DFT results

r²SCAN gives 1T-PdSe<sub>2</sub> in #164 an a of 3.758 Å, a lattice constant c of 5.032 Å, a D<sub>calc</sub> of 7.133 g cm⁻³, an average nearest-neighbour interatomic distance of 2.527 Å, a shortest Pd–X distance (X in the first shell) of 2.527 Å and a distance from palladium to the furthest atom in its first coordination sphere of 2.527 Å. Experiment gives PdSe2 (distorted pyrite-type orthorhombic, Pbca) a density of 6.77 g/cm³.

r²SCAN gives VCd12 in Im-3 an average volume per atom of 21.6 Å³ per atom.

PBEsol predicts that C1 Hf1 N2 Nb3 in #44 has an average volume per atom of 12.2 Å³ per atom.

HSE06 predicts that Mo1 Pd5 Te1 in #123 has a calculated VBM–CBM gap of 0.00 eV.

r²SCAN predicts that MgRh2S4 in Fd-3m (on the lattice of MnRh2S4) has an average nearest-neighbour interatomic distance of 2.373 Å and an avg. NN distance at the Mg site (4 neighbors) of 2.422 Å.

PBEsol predicts that Cu3 Ga2 Ni3 in #47 has a density of states within about 0.2 eV of the Fermi energy of 0.348 states/eV per atom, a modulus of rigidity (Hill average) of 76.36 GPa, a polycrystalline Young's modulus (Hill) of 201.0 GPa, a Poisson's ratio ν<sub>H</sub> in the Hill approximation of 0.316, a longitudinal wave velocity of the polycrystalline aggregate of 5.550 km/s and an aggregate shear-wave velocity V<sub>S</sub> of 2.880 km/s.

PBEsol predicts that Al7P3As3Sb in Imm2 (remark: doubtful) has a CBM effective mass of 0.51 m_e.

PBEsol gives Ce1 Ni3 Pd1 Pt1 in #74 a calculated VBM–CBM gap of 0.00 eV.

optB88-vdW gives Si2H4O2SSe in Pc (at 2 GPa) (remark: doubtful: the k-points may have missed a band edge, or a crossing of bands) a CBM effective mass of 1.06 m_e.

r²SCAN-L predicts that Co4 Ti1 V1 in #216 has a magnetization M of 1.05 Bohr magnetons per atom.

PBEsol gives Al2 O5 Ti1 in #58 a ΔE<sub>f</sub> of -3.05 eV atom⁻¹. Experiment gives Al2 O5 Ti1 (Cmcm) a formation enthalpy of -629.9 kcal/mol (298 K).

r²SCAN gives Ca1 P2 Sr1 Zn1 in #36 a CBM effective mass of 0.34 m_e.

LDA predicts that 15R-ZnS in R3m (remark: doubtful: it includes the strain energy of another functional's geometry) has a total-energy difference E − E_P3m1 of 0.80 meV/atom.

HSE06 gives Ir1 Nb3 in #223 (under biaxial strain of -2.4% in the (111) plane) a density of states within about 0.2 eV of the Fermi energy of 0.310 states/eV per atom.

HISS gives Al1 O1 Zr2 in #194 a lowest zone-center optical phonon frequency (negative if imaginary) of 90.52 cm^-1.

r²SCAN gives SrMgSi in Pnma (+1% uniaxial strain along [100]) an average volume per atom of 25.5 Å³ per atom.

r²SCAN gives Ti5VAlC3 in R3m (-0.5% uniaxial strain along [0001]) a density of states within about 0.2 eV of the Fermi energy of 0.534 states/eV per atom, a spin polarization near the Fermi level of 48.80 % and a largest local magnetic moment (spin contribution) of 1.327 Bohr magnetons.

RPA@r²SCAN predicts that Ni3 Ru1 in #221 has a ΔE<sub>f</sub> of 0.19 eV atom⁻¹.

HSE06+BSE predicts that Al1 H6 Lu1 in #166 has an index of refraction n at a wavelength of 589 nm accounting for electron-hole attraction of 2.844.

r²SCAN predicts that Ag2 Mg1 Se3 Si1 Te1 in #8 (Cm atomic arrangement with 67% mixed pairs) has an a of 8.421 Å, a b of 8.249 Å, a lattice constant c of 7.389 Å, a D<sub>calc</sub> of 4.946 g cm⁻³ and an average nearest-neighbour interatomic distance of 2.448 Å.

PET-OMat-S (machine-learned potential) gives Pb4 S3 Se1 in #25 (remark: doubtful: it includes the strain energy of another functional's geometry) a ΔE<sub>f</sub> of -0.50 eV atom⁻¹.

LDA (VWN) predicts that N5 Sr2 Zr2 in #123 has a density of states within about 0.2 eV of the Fermi energy of 0.571 states/eV per atom.

PBEsol predicts that Ca1 Fe2 Si2 in #139 (at 2 GPa) has an average volume per atom of 14.7 Å³ per atom.

HSEsol predicts that Ba2 Bi1 Br1 in #166 has a calculated direct band gap of 1.396 eV, a modulus of rigidity (Hill average) of 12.59 GPa, a polycrystalline Young's modulus (Hill) of 31.64 GPa, a stiffness matrix element C11 of 44.84 GPa, a stiffness matrix element C12 of 15.93 GPa and a stiffness matrix element C13 of 15.64 GPa.

OFR2 gives Sr2Cu2Al in R-3m (+1.2% biaxial strain in the (0001) plane) a density of states within about 0.2 eV of the Fermi energy of 0.690 states/eV per atom.

HLE17 predicts that Cs2 Cu1 F6 Rh1 in #225 has a calculated VBM–CBM gap of 1.42 eV.

r²SCAN gives Ca1 Ga1 Ge1 in #194 a density of states within about 0.4 eV of the Fermi energy of 0.224 states/eV per atom.

rSCAN gives MoCo2CuAl4 in R-3m a ΔE<sub>f</sub> of -0.22 eV atom⁻¹.

r²SCAN gives Pt3 Ti2 W1 in #156 (at 6 GPa) a magnetization M of 0.27 Bohr magnetons per atom.

HSE06 predicts that Ag6 Al1 Zr1 in #123 has a density of states within about 0.2 eV of the Fermi energy of 0.272 states/eV per atom, a stiffness matrix element C11 of 169.2 GPa, a stiffness matrix element C12 of 27.09 GPa, a stiffness matrix element C13 of 86.36 GPa, a stiffness matrix element C33 of 147.0 GPa and a stiffness matrix element C44 of 45.63 GPa.

r²SCAN gives Au2SiSe3 in Cmc21 an average volume per atom of 26.8 Å³ per atom.

PET-OMat-S (machine-learned potential) predicts that Ga1 N2 Ni1 Zr4 in #187 has a modulus of rigidity (Hill average) of 70.72 GPa, a polycrystalline Young's modulus (Hill) of 182.7 GPa, a stiffness matrix element C11 of 242.9 GPa, a stiffness matrix element C12 of 101.5 GPa, a stiffness matrix element C13 of 100.1 GPa and a stiffness matrix element C33 of 226.0 GPa.